Relaxed structures from a DFT study of interstitial O near the interface of HfO2/SiO2 on Si(110)

They can include metastable forms and reference structures, such as a clean host or a free molecule. Learned potentials proposed many of the starting structures, and made any amorphous part.

A periodic cell (H4Hf34O131Si122), relaxed in r2SCAN:
291
Lattice="10.8885 0 0 0 11.549 0 -0.6497 0.8591 35.8661" pbc="T T T"
Si 2.388 5.834 0.162
Si 6.693 7.956 0.25
Si 2.534 9.844 0.242
Si 6.739 3.944 0.333
Si 8.001 5.98 0.262
Si 1.164 7.891 0.303
Si 7.886 10.018 0.327
Si 6.479 0.359 0.509
Si 8.083 2.033 0.5
Si 2.565 2.117 0.469
Si 1.089 3.924 0.53
Si 1.217 0.205 0.556
Si 3.911 5.948 2.074
Si 5.29 7.893 2.176
Si 3.871 9.786 2.22
Si 5.34 4.054 2.264
Si 9.319 5.964 2.26
Si 10.708 7.9 2.27
Si 9.312 9.836 2.259
Si 5.167 0.191 2.392
Si 10.75 0.152 2.446
Si 9.42 2.082 2.402
Si 3.918 2.165 2.37
Si 10.678 4.041 2.437
Si 2.576 5.974 4.107
Si 6.626 0.173 4.236
Si 7.973 2.106 4.248
Si 6.648 4.06 4.218
Si 7.995 5.984 4.202
Si 1.173 7.88 4.2
Si 6.603 7.88 4.156
Si 2.553 9.782 4.196
Si 7.98 9.795 4.205
Si 1.232 0.174 4.301
Si 2.529 2.146 4.262
Si 1.191 4.077 4.298
Si 5.268 0.19 6.146
Si 5.275 4.055 6.129
Si 3.901 5.97 6.089
Si 9.347 5.98 6.135
Si 5.268 7.882 6.094
Si 10.73 7.885 6.146
Si 3.922 9.804 6.126
Si 9.347 9.802 6.14
Si 10.71 0.184 6.159
Si 3.922 2.128 6.152
Si 9.355 2.121 6.172
Si 10.711 4.06 6.215
Si 7.979 5.98 8.043
Si 6.598 7.885 8.028
Si 1.216 11.737 8.03
Si 6.621 0.199 8.068
Si 2.564 2.126 8.074
Si 7.99 2.126 8.102
Si 1.199 4.045 8.138
Si 6.627 4.048 8.059
Si 2.57 5.959 8.066
Si 1.218 7.898 8.062
Si 2.575 9.817 8.069
Si 7.965 9.804 8.063
Si 9.403 5.996 9.911
Si 10.687 11.727 9.869
Si 3.885 2.137 10.025
Si 9.395 2.122 10.013
Si 5.303 4.027 10.007
Si 3.908 5.93 10.033
Si -0.147 7.917 9.972
Si 5.24 7.884 9.955
Si 3.903 9.826 10.038
Si 9.34 9.815 9.978
Si 5.263 11.752 9.989
Si -0.171 4.072 10.071
Si 6.848 4.022 11.813
Si 8.084 5.998 11.81
Si 6.695 7.878 11.784
Si 1.113 11.734 11.753
Si 2.357 2.171 11.852
Si 1.236 7.871 11.88
Si 8.027 9.823 11.948
Si 6.664 11.773 11.87
Si 8.107 2.06 11.987
Si 2.539 5.943 11.99
Si 2.514 9.847 11.979
Si 1.02 4.074 12.13
Si 5.361 4.1 13.534
Si 5.143 0.444 13.621
Si 3.817 2.345 13.603
Si 5.377 8.009 13.683
Si -0.13 11.719 13.709
Si 4.061 6.01 13.806
Si 9.279 6.005 13.818
Si -0.073 7.79 13.796
Si 9.491 9.694 13.848
Si 4.093 9.927 13.758
Si 9.224 1.905 14.121
Si 10.444 4 14.162
O 1.242 11.862 14.673
H 5.845 0.719 14.877
H 8.284 6.222 14.907
O 6.362 8.337 14.958
O 3.269 2.785 15.133
O 5.62 3.953 15.205
O 0.849 7.816 15.194
O 3.493 5.48 15.297
O 8.759 9.344 15.293
O 8.236 1.484 15.402
O 3.86 9.711 15.389
O 0.266 4.24 15.663
Si 4.093 4.034 15.849
Si 7.275 9.234 15.937
O 6.841 10.794 16.112
Si 1.254 11.549 16.247
O 0.429 10.164 16.396
Si 7.611 0.59 16.628
Si 0.926 8.634 16.58
Si 3.447 9.926 16.915
O 2.697 11.367 16.94
O 0.5 1.168 17.007
Si -0.115 4.518 17.2
O 2.417 8.695 17.212
O 4.041 3.927 17.439
O 9.42 5.406 17.355
O 7.191 8.494 17.354
O 6.529 1.423 17.528
O 8.788 11.659 17.639
O -0.056 8.028 17.683
O 10.424 3.186 18.044
O 1.08 5.271 18
O 4.535 9.945 18.114
Si 0.48 1.941 18.403
O 7.061 5.891 18.639
Si 8.652 5.766 18.71
O 1.942 2.321 19.009
Si 6.516 1.814 19.11
O 8.989 7.341 19.175
Hf 6.862 7.945 19.186
Si 10.486 8.018 19.241
O 7.317 3.176 19.343
Hf 3.653 3.734 19.356
Hf 9.119 11.149 19.499
O -0.106 1.024 19.642
Si 1.265 5.567 19.607
O 4.789 7.93 19.677
Si 4.236 9.505 19.67
O 5.008 2.073 19.75
O 2.852 5.603 19.846
O 7.712 9.639 19.883
O 7.26 0.626 19.976
O 0.601 7.007 19.994
O 10.383 9.463 19.966
O 9.011 4.993 20.09
O 2.736 9.817 20.132
O 0.594 4.385 20.476
O 5.033 4.786 20.506
Hf 7.011 4.56 20.732
O 5.226 10.155 20.77
O 6.715 6.726 21.012
Hf 1.62 1.478 21.071
O 2.996 2.978 21.143
Hf 4.504 6.651 21.423
O 9.041 11.312 21.538
Hf 6.919 10.783 21.622
O 3.189 12.049 21.788
Hf 10.112 4.661 21.926
Hf 4.6 2.126 21.973
O 3.107 7.981 22.024
O 0.732 11.216 21.996
O 6.405 3.075 22.071
O 9.562 7.464 22.082
Hf 2.502 10.013 22.146
Hf 10.006 9.447 22.228
O 8.098 5.04 22.532
O 7.803 9.22 22.586
O 5.681 12.052 22.645
O 9.449 2.877 22.69
O 1.019 2.185 22.821
O 3.419 5.582 22.796
Hf 7.751 7.14 22.806
O 0.959 8.795 22.943
O 0.531 5.558 22.991
O 5.621 7.414 23.101
Hf 10.148 0.89 23.231
Hf 1.797 6.989 23.452
O 3.794 2.892 23.73
Hf 7.59 2.926 23.765
O 3.799 10.045 23.762
O 8.246 0.982 23.908
O 9.79 10.494 23.895
O 6.015 4.692 24.439
Hf 4.043 4.845 24.534
Hf 4.893 8.515 24.619
O 6.304 10.155 24.617
Hf 4.981 11.713 24.587
Hf 1.913 2.312 24.737
O 8.367 6.767 24.744
O 3.349 7.13 24.833
O 6.103 1.889 24.881
O 0.199 1.148 25.007
O 3.134 0.791 25.247
O 2.101 4.296 25.254
O 0.701 6.847 25.343
Hf 8.286 10.589 25.413
O 8.015 3.561 25.646
Hf 7.18 5.472 26.008
O 5.884 7.086 25.979
O 9.765 9.292 26.047
Hf 9.814 7.405 26.104
O 8.871 12.079 26.509
O 3.913 5.413 26.643
O 4.538 9.224 26.594
O 5.223 11.766 26.637
Hf 6.559 2.373 26.799
Hf 1.766 5.711 26.789
O 1.613 2.056 26.87
Hf -0.086 12.043 27.05
O 7.379 9.857 27.067
O 4.474 2.547 27.217
O 8.552 6.281 27.327
Hf 3.273 0.808 27.407
O 6.248 4.299 27.4
O 1.755 10.829 27.372
O 0.179 4.655 27.507
Hf 4.49 7.336 27.453
O 2.484 7.564 27.6
Hf 5.733 10.22 27.925
O -0.059 7.348 27.953
Hf 1.136 9.032 28.254
Hf 4.398 4.176 28.415
O 6.778 1.477 28.537
O -0.356 1.68 28.527
O 2.469 4.579 28.467
O -0.489 10.435 28.479
Hf 1.039 3.054 28.672
O 8.711 3.874 28.68
Hf 9.762 5.622 28.875
O 5.348 8.51 28.944
O 4.92 6.054 29.029
O 4.268 11.423 29.028
O 2.659 1.875 29.254
O 8.046 11.203 29.742
O 8.002 4.574 29.795
Si 9.534 10.575 29.851
Si 7.281 1.058 30
O 0.218 4.332 30.126
O 1.727 8.96 30.072
O 4.737 3.283 30.314
O 9.295 9.071 30.291
Hf 4.09 1.129 30.591
O 9.64 6.602 30.627
Hf 5.338 7.224 30.631
O 8.291 2.125 30.665
O -0.461 11.414 30.901
O 6.007 0.845 30.959
O 7.199 7.559 31.03
Si 8.126 3.623 31.198
Si 8.78 7.834 31.175
O 3.966 8.387 31.39
Si 2.371 8.472 31.492
O 0.421 2.276 31.628
Si 0.072 3.866 31.678
Si 5.173 4.031 31.731
O 4.84 5.582 31.713
O 1.766 7.019 31.888
O 6.77 3.866 32.004
Si -0.222 0.862 32.133
O 9.398 4.039 32.099
O 3.258 11.754 32.11
O 1.105 4.624 32.66
O 9.008 8.29 32.715
O 1.958 9.487 32.67
O 4.371 3.083 32.803
O 9.275 1.097 32.923
Si 2.264 11.002 33.141
O 0.847 11.771 33.145
Si 1.28 6.168 33.163
O -0.191 6.58 33.664
Si 9.574 7.651 34.062
Si 4.321 3.037 34.436
Si 8.947 1.137 34.497
O 2.27 6.391 34.452
O 2.754 10.916 34.697
O 8.114 2.478 34.895
O 2.781 3.046 34.919
O 5.088 4.389 34.932
O 8.403 6.87 34.86
H 5.136 8.79 34.928
O 8.169 11.312 34.889
O 5.012 1.671 34.986
O 10.247 8.811 34.974
O -0.533 1.26 35.238
H -0.51 4.598 35.263

A periodic cell (H4Hf34O131Si122), relaxed in r2SCAN:
291
Lattice="10.8885 0 0 0 11.549 0 -0.6497 0.8591 35.8661" pbc="T T T"
Si 2.421 5.87 0.165
Si 6.736 7.966 0.242
Si 6.774 3.957 0.343
Si 8.045 5.987 0.297
Si 1.2 7.928 0.341
Si 2.573 9.874 0.251
Si 7.919 10.035 0.317
Si 6.508 0.38 0.492
Si 8.122 2.044 0.491
Si 2.587 2.152 0.482
Si 1.116 3.963 0.526
Si 1.251 0.231 0.561
Si 3.944 5.968 2.077
Si 5.33 7.909 2.173
Si 3.913 9.804 2.222
Si 5.371 4.071 2.272
Si 9.344 5.985 2.295
Si 10.735 7.921 2.297
Si 9.334 9.855 2.262
Si 5.203 0.213 2.385
Si 10.771 0.172 2.441
Si 9.443 2.102 2.404
Si 3.947 2.185 2.377
Si 10.703 4.061 2.436
Si 2.603 5.989 4.109
Si 6.651 0.191 4.237
Si 6.672 4.075 4.229
Si 8.017 6 4.226
Si 1.203 7.896 4.217
Si 6.628 7.896 4.161
Si 2.583 9.799 4.195
Si 8.004 9.812 4.209
Si 1.256 0.187 4.296
Si 7.998 2.123 4.252
Si 2.554 2.159 4.266
Si 1.217 4.091 4.298
Si 5.289 0.203 6.147
Si 5.294 4.066 6.136
Si 3.922 5.982 6.093
Si 5.287 7.896 6.096
Si 3.943 9.818 6.129
Si 9.368 9.814 6.144
Si 10.733 0.196 6.157
Si 3.941 2.139 6.158
Si 9.378 2.133 6.175
Si 10.735 4.071 6.216
Si 9.371 5.992 6.151
Si 10.753 7.898 6.158
Si 1.233 0.197 8.032
Si 6.616 7.894 8.03
Si 6.639 0.208 8.07
Si 2.582 2.134 8.077
Si 8.009 2.134 8.104
Si 1.218 4.053 8.141
Si 6.645 4.055 8.065
Si 2.587 5.968 8.068
Si 7.996 5.989 8.053
Si 1.237 7.907 8.072
Si 2.593 9.827 8.072
Si 7.982 9.812 8.066
Si 9.418 6.002 9.919
Si 10.701 11.731 9.87
Si 3.899 2.14 10.028
Si 9.409 2.127 10.017
Si 5.317 4.03 10.012
Si 3.923 5.934 10.035
Si -0.132 7.924 9.979
Si 5.253 7.889 9.955
Si 3.918 9.831 10.041
Si 9.354 9.819 9.982
Si 5.278 11.757 9.99
Si -0.158 4.077 10.072
Si 2.365 2.172 11.85
Si 6.86 4.023 11.819
Si 8.093 6 11.814
Si 6.703 7.879 11.786
Si 1.123 11.734 11.756
Si 1.249 7.874 11.887
Si 6.676 11.774 11.872
Si 8.12 2.06 11.989
Si 2.547 5.944 11.989
Si 8.037 9.823 11.951
Si 2.528 9.851 11.982
Si 1.029 4.074 12.132
Si 5.369 4.1 13.537
Si 5.154 0.448 13.622
Si 3.824 2.344 13.598
Si 5.38 8.006 13.684
Si -0.126 11.707 13.711
Si 4.065 6.009 13.805
Si 9.286 5.999 13.82
Si -0.065 7.782 13.799
Si 4.104 9.931 13.763
Si 9.494 9.684 13.853
Si 9.23 1.896 14.125
Si 10.447 3.992 14.162
O 1.246 11.835 14.677
H 5.85 0.74 14.877
H 8.294 6.218 14.911
O 6.363 8.316 14.964
O 3.269 2.783 15.126
O 5.619 3.951 15.21
O 0.851 7.801 15.2
O 3.493 5.478 15.293
O 8.758 9.329 15.296
O 8.238 1.475 15.405
O 3.862 9.719 15.392
O 0.261 4.23 15.667
Si 4.089 4.031 15.845
Si 7.272 9.223 15.937
O 6.833 10.782 16.092
Si 1.243 11.528 16.253
O 0.421 10.143 16.409
Si 7.599 0.575 16.621
Si 0.926 8.614 16.587
Si 3.443 9.919 16.918
O 0.475 1.15 16.995
O 2.683 11.355 16.956
Si -0.139 4.499 17.201
O 2.422 8.68 17.209
O 9.396 5.389 17.348
O 4.025 3.92 17.434
O 7.183 8.496 17.361
O 6.513 1.403 17.52
O 8.767 11.632 17.637
O -0.048 7.999 17.692
O 10.388 3.164 18.034
O 1.052 5.243 18.014
O 4.532 9.936 18.117
Si 0.446 1.92 18.392
O 7.035 5.876 18.63
Si 8.626 5.75 18.702
O 1.907 2.304 18.997
Si 6.49 1.789 19.105
O 8.966 7.324 19.162
Hf 6.833 7.926 19.186
Si 10.466 7.992 19.244
O 7.29 3.151 19.34
Hf 3.624 3.709 19.345
Hf 9.092 11.115 19.495
O -0.138 1.001 19.63
Si 1.231 5.537 19.621
O 4.978 2.047 19.738
O 4.753 7.9 19.659
Si 4.216 9.48 19.665
O 2.819 5.578 19.855
O 7.693 9.606 19.905
O 7.229 0.596 19.971
O 0.565 6.975 20.011
O 10.362 9.436 19.968
O 8.979 4.976 20.082
O 2.713 9.794 20.116
O 0.559 4.354 20.487
O 5.001 4.766 20.491
Hf 6.977 4.541 20.72
O 5.21 10.108 20.773
O 6.679 6.71 21.005
Hf 1.584 1.456 21.055
O 2.966 2.951 21.13
Hf 4.457 6.625 21.405
O 9.016 11.283 21.53
Hf 6.892 10.764 21.63
O 3.149 12.022 21.774
Hf 10.067 4.647 21.926
Hf 4.563 2.096 21.965
O 3.056 7.951 22.01
O 0.697 11.193 21.977
O 6.362 3.05 22.052
O 9.512 7.439 22.082
Hf 2.455 9.987 22.126
Hf 9.968 9.422 22.234
O 8.046 5.018 22.52
O 7.777 9.212 22.632
O 5.62 12.009 22.626
O 9.408 2.867 22.693
O 0.978 2.162 22.802
O 3.369 5.56 22.786
Hf 7.705 7.113 22.811
O 0.918 8.769 22.94
O 0.483 5.544 22.997
O 5.573 7.385 23.09
Hf 10.104 0.87 23.208
Hf 1.754 6.969 23.45
O 3.733 2.866 23.716
O 3.737 10.011 23.745
O 8.179 0.942 23.839
Hf 7.539 2.89 23.75
O 9.79 10.493 23.892
O 5.952 4.651 24.433
Hf 3.987 4.81 24.517
Hf 4.839 8.482 24.603
O 6.23 10.119 24.608
Hf 4.907 11.672 24.567
Hf 1.86 2.287 24.719
O 8.297 6.695 24.742
O 6.026 1.849 24.816
O 3.296 7.105 24.832
O 0.145 1.156 24.989
O 3.067 0.764 25.246
O 2.034 4.264 25.236
O 0.646 6.799 25.367
Hf 8.227 10.529 25.367
O 7.925 3.489 25.648
Hf 7.108 5.417 26.015
O 5.821 7.058 25.981
O 9.616 9.177 25.966
Hf 9.751 7.305 26.112
O 8.841 12.025 26.432
O 3.857 5.368 26.623
O 4.442 9.217 26.567
O 5.183 11.783 26.616
Hf 6.433 2.295 26.757
Hf 1.698 5.634 26.781
O 1.551 2.058 26.874
Hf -0.155 12.075 27.02
O 7.32 9.88 27.056
O 4.394 2.527 27.219
O 8.556 6.096 27.289
Hf 3.194 0.792 27.405
O 6.216 4.228 27.423
Hf 4.388 7.314 27.421
O 1.703 10.821 27.366
O 0.076 4.714 27.585
O 2.358 7.512 27.576
Hf 5.663 10.191 27.888
O -0.25 7.456 28.055
Hf 1.1 9.034 28.284
O -0.511 1.785 28.431
Hf 4.356 4.172 28.413
O 10.361 10.467 28.439
O 6.865 1.456 28.482
O 2.41 4.533 28.458
Hf 0.956 3.07 28.682
O 5.362 8.451 28.849
Hf 9.663 5.806 29.043
O 4.803 6.051 28.995
O 4.242 11.426 29.005
O 2.575 1.846 29.262
O 8.104 4.326 29.682
O 7.646 5.737 29.794
O 8.076 11.161 29.795
Si 9.616 10.676 29.869
Si 7.315 1.033 29.964
O 1.872 8.977 30.037
O 0.085 4.354 30.131
O 4.691 3.294 30.311
Hf 5.559 7.182 30.528
O 9.651 9.241 30.537
Hf 4.079 1.151 30.557
O 8.36 2.082 30.625
O 9.784 6.775 30.77
O -0.362 11.663 30.757
O 6.009 0.879 30.888
O 7.319 7.973 30.892
Si 8.14 3.562 31.195
Si 8.881 8.026 31.26
O 4.137 8.299 31.289
Si 2.553 8.46 31.437
O 0.485 2.37 31.718
Si 0.045 3.934 31.712
Si 5.197 4.03 31.718
O 5.017 5.601 31.686
O 1.892 7.041 31.868
O 6.771 3.729 31.979
Si -0.158 0.924 32.119
O 9.363 4.053 32.128
O 3.313 11.829 32.13
O 2.185 9.484 32.627
O 1.082 4.722 32.652
O 4.357 3.15 32.811
O 8.911 8.354 32.846
O 9.326 1.097 32.908
Si 2.335 11.009 33.121
O 0.876 11.7 33.07
Si 1.329 6.257 33.15
O -0.124 6.731 33.636
Si 9.599 7.71 34.128
Si 4.338 3.079 34.44
Si 9.005 1.145 34.487
O 2.306 6.436 34.456
O 2.771 10.946 34.695
O 8.182 2.489 34.898
O 2.801 3.081 34.934
O 5.114 4.421 34.946
O 8.509 6.84 34.949
H 5.174 8.787 34.925
O 8.218 11.33 34.892
O 5.036 1.707 34.976
O -0.63 8.876 35.038
O -0.457 1.26 35.199
H -0.467 4.644 35.243

A periodic cell (H4Hf34O131Si122), relaxed in r2SCAN:
291
Lattice="10.8885 0 0 0 11.549 0 -0.6497 0.8591 35.8661" pbc="T T T"
Si 2.353 5.758 0.101
Si 7.97 5.949 0.153
Si 1.125 7.838 0.247
Si 6.626 7.912 0.227
Si 2.498 9.795 0.221
Si 6.699 3.894 0.252
Si 7.827 9.962 0.335
Si 8.049 1.973 0.444
Si 1.154 0.149 0.533
Si 6.416 0.323 0.471
Si 2.515 2.058 0.457
Si 1.03 3.868 0.51
Si 3.867 5.901 2.04
Si 5.328 4.015 2.223
Si 9.274 5.93 2.194
Si 5.247 7.844 2.161
Si 10.683 7.852 2.234
Si 3.824 9.752 2.21
Si 3.883 2.139 2.349
Si 9.266 9.792 2.259
Si 10.703 0.11 2.43
Si 5.13 0.151 2.375
Si 9.367 2.049 2.373
Si 10.641 3.999 2.423
Si 2.554 5.938 4.083
Si 6.565 7.852 4.137
Si 6.589 0.147 4.22
Si 2.506 2.116 4.247
Si 7.944 2.073 4.232
Si 6.616 4.035 4.192
Si 7.973 5.95 4.161
Si 1.139 7.848 4.176
Si 2.521 9.748 4.188
Si 7.948 9.76 4.204
Si 1.196 0.152 4.281
Si 1.158 4.052 4.285
Si 5.245 0.167 6.141
Si 10.69 0.162 6.149
Si 3.893 2.113 6.145
Si 5.258 4.031 6.115
Si 3.873 5.95 6.073
Si 9.32 5.965 6.107
Si 5.245 7.855 6.084
Si 10.709 7.862 6.133
Si 3.891 9.79 6.124
Si 9.322 9.784 6.135
Si 9.328 2.104 6.161
Si 10.69 4.037 6.205
Si 6.61 4.04 8.048
Si 7.972 5.964 8.032
Si 6.58 7.877 8.018
Si 1.191 11.734 8.028
Si 2.547 2.115 8.071
Si 7.98 2.108 8.102
Si 1.175 4.043 8.135
Si 2.554 5.948 8.057
Si 1.197 7.893 8.055
Si 2.559 9.805 8.079
Si 7.954 9.787 8.065
Si 6.602 11.737 8.067
Si 9.392 6.007 9.913
Si 10.677 11.712 9.878
Si 3.876 2.137 10.023
Si 9.376 2.126 10.028
Si 5.296 4.026 10.002
Si 3.892 5.936 10.024
Si -0.143 7.915 9.985
Si 5.234 7.882 9.953
Si 9.321 9.813 9.989
Si 5.257 11.743 9.994
Si -0.176 4.064 10.082
Si 3.886 9.828 10.058
Si 2.342 2.161 11.834
Si 6.848 4.048 11.801
Si 8.093 6.019 11.825
Si 6.684 7.903 11.784
Si 1.097 11.73 11.768
Si 1.228 7.891 11.912
Si 6.659 11.785 11.881
Si 8.107 2.064 12.012
Si 2.533 5.942 11.988
Si 2.537 9.846 12.033
Si 8.047 9.826 11.982
Si 1.008 4.084 12.145
Si 5.356 4.106 13.515
Si 5.161 0.478 13.645
Si 3.79 2.37 13.59
Si 5.406 8.021 13.714
Si -0.114 11.746 13.743
Si 4.043 6.046 13.807
Si 9.281 6.028 13.838
Si -0.034 7.792 13.869
Si 9.517 9.71 13.905
Si 4.117 9.965 13.855
Si 9.211 1.924 14.162
Si 10.446 4.013 14.184
O 1.266 0.381 14.667
H 5.839 0.876 14.885
H 8.266 6.213 14.911
O 6.438 8.35 14.928
O 3.261 2.813 15.103
O 5.607 3.986 15.166
O 0.911 7.814 15.232
O 3.478 5.488 15.263
O 8.792 9.341 15.328
O 8.238 1.518 15.426
O 4.002 9.739 15.477
O 0.275 4.282 15.645
Si 4.086 4.053 15.854
Si 7.291 9.269 15.972
O 6.864 10.84 16.018
O 0.512 10.172 16.323
Si 1.296 11.583 16.253
Si 1.005 8.658 16.628
Si 7.63 0.591 16.673
O 2.756 11.422 16.903
O 0.51 1.173 17.005
Si 3.53 9.997 17.011
Si -0.14 4.552 17.2
O 2.501 8.753 17.237
O 9.392 5.439 17.29
O 4.053 3.954 17.417
O 7.161 8.569 17.378
O 6.554 1.406 17.572
O 8.812 11.611 17.623
O 0.024 8.087 17.727
O 10.414 3.191 17.982
O 1.035 5.325 17.979
O 4.6 10.096 18.205
Si 0.493 1.974 18.404
O 7.082 5.97 18.627
Si 8.671 5.825 18.682
O 1.959 2.364 18.971
O 9.031 7.397 19.133
Si 6.55 1.86 19.161
O 7.316 3.25 19.295
Hf 6.906 8.017 19.272
Si 10.525 8.062 19.296
Hf 3.706 3.829 19.382
Hf 9.116 11.146 19.54
O -0.097 1.068 19.633
Si 1.249 5.569 19.604
O 5.028 2.124 19.751
O 2.835 5.635 19.774
O 4.872 8.103 19.775
Si 4.372 9.696 19.814
O 7.328 0.711 20.049
O 9.065 5.018 20.02
O 0.611 7.01 20.021
O 10.453 9.518 19.981
O 7.768 9.675 19.953
O 2.849 9.959 20.213
O 0.599 4.354 20.435
O 5.061 4.92 20.472
Hf 7.048 4.652 20.702
O 5.364 10.347 20.905
O 6.777 6.822 21.014
Hf 1.629 1.566 21.063
O 2.994 3.088 21.116
Hf 4.572 6.772 21.518
O 9.146 11.341 21.544
O 3.195 0.616 21.795
Hf 10.125 4.582 21.927
Hf 7.042 11.002 21.911
Hf 4.587 2.22 21.97
O 6.407 3.178 22.008
O 9.596 7.628 22.043
O 0.772 11.321 22.038
O 3.166 8.073 22.079
Hf 2.541 10.107 22.233
Hf 10.081 9.552 22.331
O 8.18 5.159 22.405
O 9.333 2.845 22.671
O 5.665 0.72 22.766
O 0.982 2.337 22.77
O 3.461 5.627 22.795
Hf 7.843 7.217 22.82
O 7.904 9.369 22.777
O 0.514 5.597 22.926
O 1.016 8.854 22.995
O 5.695 7.498 23.119
Hf 10.177 0.967 23.208
Hf 1.798 7.003 23.484
O 8.109 0.792 23.618
Hf 7.453 2.819 23.764
O 3.866 2.903 23.762
O 3.781 10.146 23.827
O 9.942 10.646 23.998
O 6.04 4.594 24.353
Hf 4.082 4.885 24.559
Hf 4.876 8.609 24.637
O 6.238 10.293 24.566
O 8.438 6.639 24.661
Hf 4.941 11.954 24.723
Hf 1.872 2.407 24.755
O 3.391 7.147 24.831
O 0.123 1.349 24.985
O 3.005 0.853 25.188
O 6.392 1.795 25.23
O 2.136 4.376 25.249
O 8.301 3.691 25.338
O 0.761 6.856 25.32
Hf 8.163 10.684 25.313
O 9.287 9.111 25.78
Hf 7.213 5.424 25.868
O 5.952 7.056 25.898
Hf 9.826 7.339 26.105
O 8.867 0.746 26.439
O 4.016 5.393 26.628
O 4.608 9.124 26.611
O 4.894 11.581 26.668
O 1.5 2.094 26.863
Hf 1.836 5.751 26.864
Hf 7.635 2.417 26.997
Hf -0.05 12.096 27.044
O 4.142 2.548 27.106
O 7.312 10.241 27.07
O 6.4 4.139 27.236
O 8.564 6.186 27.288
O 1.696 10.848 27.284
Hf 3.199 0.843 27.44
Hf 4.622 7.263 27.452
O 0.24 4.806 27.616
O 2.603 7.537 27.689
O -0.006 7.631 27.793
Hf 5.66 10.247 27.984
O 8.918 3.41 28.051
Hf 4.583 4.024 28.269
Hf 1.226 9.061 28.258
O 2.59 4.514 28.45
O 10.358 10.427 28.369
O 6.646 1.55 28.542
O -0.216 1.557 28.643
Hf 1.082 3.097 28.666
Hf 9.423 5.207 28.864
O 5.47 8.454 28.946
O 5.079 5.953 28.98
O 4.179 11.377 29.086
O 2.582 1.833 29.336
Si 9.476 10.558 29.731
O 8.032 11.282 29.663
Si 7.214 1.097 29.99
O 7.855 4.685 30.088
O 1.696 8.965 30.145
O 9.134 9.065 30.145
O 0.043 4.108 30.165
O 4.757 3.206 30.285
O 9.657 6.574 30.386
Hf 4.04 1.103 30.607
Hf 5.42 7.098 30.587
O 8.219 2.149 30.684
O -0.493 11.3 30.85
O 5.965 0.778 30.962
Si 8.815 7.765 31.022
O 7.231 7.497 31.143
Si 8.008 3.642 31.285
O 3.972 8.208 31.316
Si 2.396 8.374 31.479
Si -0.045 3.713 31.735
Si 5.149 3.94 31.71
O 4.86 5.496 31.716
O 0.37 2.144 31.812
O 1.717 6.948 31.897
Si -0.274 12.24 32.115
O 6.671 3.648 32.205
O 9.318 3.932 32.24
O 3.202 11.733 32.157
O 9.227 8.224 32.555
O 1.035 4.529 32.651
O 4.228 3.029 32.763
O 2.113 9.341 32.756
O 9.198 0.889 32.899
Si 1.249 6.06 33.132
Si 2.242 10.9 33.129
O 0.749 11.516 33.141
O -0.177 6.481 33.776
Si 9.588 7.609 33.959
Si 4.241 2.973 34.372
O 2.264 6.265 34.44
Si 8.905 1.032 34.451
O 8.326 6.919 34.737
O 2.723 10.903 34.72
O 8.083 2.378 34.874
O 2.718 2.977 34.925
O 5.007 4.315 34.92
H 5.051 8.768 34.922
O 10.206 8.761 34.945
O 8.131 11.228 34.929
O 4.948 1.621 34.965
O -0.577 1.19 35.21
H -0.596 4.495 35.277
